Simulation summary

Within r2SCAN+rVV10, a free-standing (-111) film of 6 cation layers cut from monoclinic (P21/c) ZrO2 (2×1 cell, bare) (remark: not checked against measurements) is found to have a mean Bader charge of the cations in cation layer 1, counted inward from the surface and averaged over the two faces of 2.64 e, a mean Bader charge of the cations in cation layer 2, counted inward from the surface and averaged over the two faces of 2.68 e and a mean Bader charge of the cations in cation layer 3, counted inward from the surface and averaged over the two faces of 2.68 e.
A C atom (in C10H9Ru; bonded to H, 2 C and Ru; one of 7 alike) of the adsorbed product of the step RuCp2 → C10H9Ru* + H* (RuCp2 dissociates at a C-H bond of a ring) on adsorbate-free Ru (0001) facet (surface concentration Γ = 0.99 nm⁻²) was studied in PBEsol ΔSCF on r2SCAN+rVV10 geometries (remark: its lab check passed, but had no case like this; the product may have lower forms; the hole is probably overscreened in this small cell; a charge-transfer final state, so the main line may lie higher), where its carbon 1s electron binding energy below the Fermi level after calibration against a single experimental peak equals 284.92 eV.
the aqueous oxidation of the Si-H bond of SiH3-H by HO2⁻ (3 further explicit waters, etchant at 1 mol/L, multistep oxidation) was studied in ωB97M-V/SMD//B3LYP-D4 (remark: this method missed its lab check), where its E_el(reactant complex) − E_el(separated reactants) equals -12.9 kJ/mol, its electronic energy ΔE of the first TS (formation of the silicon-oxygen bond) with the isolated reactants as zero equals -11.0 kJ/mol, its electronic energy of the adduct intermediate relative to the separated reactants equals -27.7 kJ/mol, its electronic energy of the second transition state relative to the separated reactants (H-O forms, Si-H breaks, O-O breaks and H transfer) equals 38.7 kJ/mol and its electronic energy of the product complex relative to the isolated reactants equals -476.0 kJ/mol.
Within r2SCAN, Os substituting for Ga in wurtzite gallium mononitride (space group P6_3mc) (total spin moment of 1 μB in the +2 charge state and 0 μB in the +1 charge state) (remark: such values missed their lab check) is found to have an E(q = +2, R_eq of q = +1) − E(q = +2, R_eq of q = +2) of 0.45 eV, a mean number of phonons emitted (Huang–Rhys factor) on relaxing in charge state +2 from the charge +1 geometry of 9.2, an effective vibrational energy ħΩ of the charge +2 state along the +2/+1 configuration coordinate of 40 meV, an E(q = +1, R_eq of q = +2) − E(q = +1, R_eq of q = +1) of 0.46 eV, a mean number of phonons emitted (Huang–Rhys factor) on relaxing in charge state +1 from the charge +2 geometry of 9.6 and an effective vibrational energy ħΩ of the charge +1 state along the +2/+1 configuration coordinate of 40 meV.
Within HSE06+rVV10 on r2SCAN+rVV10 geometries, a lone Rh atom on free-standing graphene with a V3 trivacancy (remark: the same calculation in r2SCAN+rVV10 missed its lab check) is found to have a binding energy at the most stable site, relative to the free atom (positive = bound) of 7.09 eV and a ΔE at the most stable site, relative to an adatom on the defect-free sheet of -5.82 eV.
the gas-phase dissociative electron attachment e⁻ + CF2=CFCH=CH2 → CH2CHCFCF⁻ + F (parent molecule: 1,1,2-trifluoro-1,3-butadiene) was studied in r2SCAN-D4//ωB97X-D3(BJ) (remark: not checked against measurements), where its thermochemical reaction threshold ΔE(0 K) equals 3.24 eV.
gaseous RhCl(PF3) (name: chloro(trifluorophosphine)rhodium) was studied in ωB97M-V//ωB97X-D3(BJ) (remark: a ground state's spin is unsure), where its chlorine 3p content of the orbital vacated by vertical electron removal equals 68 %, its rhodium 4d content of the orbital vacated by vertical electron removal equals 26 % and its √⟨r²⟩ of the orbital emptied upon vertical ionization equals 1.7 angstrom.
SiCl2I2 adsorbed on Si-terminated PtSi(011) (axes b < a < c) was studied in rev-vdW-DF2 (remark: this method missed its lab check on binding energies; a pose with a barely broken bond is lower; some starts fell apart, so it may be short-lived), where its harmonic free energy of adsorption at 10 Pa and 200 °C equals 0.75 eV, its harmonic free energy of adsorption at 10 Pa and 300 °C equals 1.02 eV and its harmonic free energy of adsorption at 10 Pa and 400 °C equals 1.28 eV.
Within RPBE//rev-vdW-DF2, the reaction Hf(N(CH3)2)(NH2)* → Hf(HN(CH3)2)(NH)* on Hf/N-terminated HfN(100) (remark: this method puts whole depositions too far uphill; the program warned about an electronic state) is found to have a ΔE of reaction with adsorbates at infinite separation of 0.68 eV.
a hole-induced peroxide defect (self-trapped holes, net charge +2) in underdense amorphous InGaZnO4 (5.53 g/cm³) (charge +2, as a peroxide ion, with O bonded to Zn at 1.91 Å, Zn at 2.09 Å, and O bonded to Ga at 1.92 Å, Zn at 2.01 Å) was studied in r2SCAN (remark: a learned potential made the glass; the holes would rather be in the valence band), where its oxygen–oxygen bond length equals 1.490 angstrom, its highest harmonic vibrational frequency of the defect atoms (host fixed) equals 859 cm⁻¹ and its Bader charge averaged over those O atoms equals -0.69 e.
Within r2SCAN+rVV10, Zn_5 on clean monoclinic HfO2(-111) (lowest-energy 3D or upright configuration) is found to have a shortest Zn-Zn internuclear distance in the cluster of 2.43 angstrom, a d_min(O_surf) of 1.97 angstrom, a cluster net charge from Bader analysis of 0.30 e, a Hirshfeld net spin population N↑ − N↓ of the cluster of 0.0 μB and an adhesion energy from a single-point free-cluster reference at the supported geometry (positive if bound) of 2.47 eV.
wurtzite AlN doped with 8.33% Lu on the cation sites ((0001) film, biaxial strain ε = +2%, one Al44Lu4N48 quasirandom cell, lowest-lying unconstrained +P to −P path found, 48 f.u.) was studied in LDA (remark: not checked against measurements), where its polarization switching barrier equals 71.6 meV per formula unit.
Within HSE06 ΔSCF on r2SCAN+rVV10 geometries, an O atom (bonded to Ru; one of 2 alike) of intact adsorbed RuO4 on Cl/Si(100)-(2×1) (1 ML, one Cl per dimer atom) (surface concentration Γ = 0.85 nm⁻²) (remark: its lab check passed, but had no case like this; at best metastable, as a reacted form is lower; a bond of the surface opens; less sure, as electrons probably drifted into a level that the hole pulls down) is found to have a binding energy E_b of the oxygen 1s level with respect to the vacuum level of the surface without adsorbates (calibrated to one measured line) of 536.64 eV.
Within ωB97X-D3(BJ), gaseous V(SH)⁺ (quartet, cation of: (sulfanyl)vanadium) is found to have a R_V–S of 2.201 angstrom.
acac adlayer/CoAl(110) (Al/Co termination) (0.91 nm² cell, acac: acetylacetonate) was studied in rev-vdW-DF2 (remark: not checked against measurements; the program warned about an electronic state), where its integral formation energy per adsorbate at 2.2 nm⁻² coverage, vs. CH4(g), H2O(g) and H2(g) equals 3.45 eV.
the Na–Sc pair (neutral atoms, isolated) (lowest electronic state identified) was studied in scalar-relativistic r2SCAN, where its E(next) − E(lowest) for the electron configurations found at R = 0.125 Å equals 0.13 eV, its E(next) − E(lowest) for the electron configurations found at R = 0.15 Å equals 0.22 eV, its E(next) − E(lowest) for the electron configurations found at R = 0.2 Å equals 0.12 eV, its E(next) − E(lowest) for the electron configurations found at R = 0.6 Å equals 0.18 eV, its E(next) − E(lowest) for the electron configurations found at R = 0.7 Å equals 0.26 eV and its E(next) − E(lowest) for the electron configurations found at R = 0.8 Å equals 0.43 eV.